Simulation summary

## Mg2SrP2 (P-3m1, no. 164)
Boltzmann equation in r²SCAN results
mean κ_lat at room temperature obtained by solving the phonon Boltzmann equation with r2SCAN force constants: 7.45 W/mK
minimum principal component of κ_ph(300 K) from the BTE at the r²SCAN level: 6.36 W/mK
ratio of κ_L in the most conductive direction to that in the least conductive at room temperature (Boltzmann transport, r²SCAN): 1.26
mean relative phonon linewidth at room temperature (BTE, r2SCAN): 1.10 %
wave-like tunneling fraction of the lattice thermal conductivity at room temperature from the Boltzmann transport equation with r2SCAN: 1.00 %

## cadmium orthosilicate (R-3, no. 148), gap: HSE06, wavelength: 589, thickness: 500
an independent-particle absorption spectrum (r²SCAN, shifted to HSE06's gap) results
calculated absorption onset offset E_onset − E_g: 0.64 eV
refractive index at 589 nm: 1.80
optical anisotropy Δn (589 nm): 0.013
experiment: Cd2SiO4 (Fddd): size of the birefringence 0.014 (at 589 nm)

## alpha-MnMoO4-type CrVO4 (C2/m)
r²SCAN+U results
shear elastic modulus: 63 GPa
Young's modulus of elasticity: 168 GPa

## VZrO4 (I4_1/a, no. 88), (105)-oriented surface
r²SCAN results
E_surf: 1.2 J/m²

## Tl6TeO12 (R-3, no. 148)
r²SCAN results
TD-DFT optical penetration depth δ_p at λ = 30.4 nm: 10.1 nm
TD-DFT optical penetration depth δ_p at λ = 58.4 nm: 9.0 nm
reflectivity at 30.4 nm (TDDFT): 1.51 %
reflectivity at 58.4 nm (TDDFT): 6.8 %
ratio of the absorption depth at 30.4 nm to that at 58.4 nm: 1.12

## Hf3SiO8 (P-43m, no. 215)
r²SCAN results
formation energy from the elements: -3.6 eV atom⁻¹

## ZnFe2 (P-3m1, no. 164)
r²SCAN results
total magnetic moment per atom: 1.6 μB per atom

## MnMg2F6 (P-31m, no. 162)
r²SCAN+U+rVV10 results
remark: the magnetic order is undecided
total magnetic moment per atom: 0.0 μB per atom

## ZrSnSe4 (Imm2)
optB86b-vdW results
formation energy from the elements: -0.8 eV atom⁻¹

## GaTmO3 (P6_3cm, no. 185)
Boltzmann equation in r²SCAN results
wave-like tunneling fraction of the lattice thermal conductivity at room temperature from the Boltzmann transport equation with r2SCAN: 3.93 %
ratio of κ_L in the most conductive direction to that in the least conductive at room temperature (Boltzmann transport, r²SCAN): 1.22
minimum principal component of κ_ph(300 K) from the BTE at the r²SCAN level: 14.63 W/mK
mean relative phonon linewidth at room temperature (BTE, r2SCAN): 1.92 %
mean κ_lat at room temperature obtained by solving the phonon Boltzmann equation with r2SCAN force constants: 15.72 W/mK
average lattice thermal conductivity at room temperature for a grain size of 20 nm (r2SCAN): 3.74 W/mK

## Ag2CaSiSe4 (I222, no. 23)
HSE results
calculated minimum direct band gap: 1.31 eV

## Bi3Ba5O (I4/mcm, no. 140)
HSE results
calculated minimum direct band gap: 0.44 eV